DFT results

Pbcn W2C(010) on Cmc21 Y3GaO6(110) by r2SCAN+rVV10 => minimum distance across the interface d_min 1.98 Å, dipole potential step across the interface 2.39 eV
monoclinic Ni3Sn4(100) grown on orthorhombic CaPtO3(011) by r2SCAN+rVV10 => minimum distance across the interface d_min 1.79 Å, dipole potential step across the interface -1.28 eV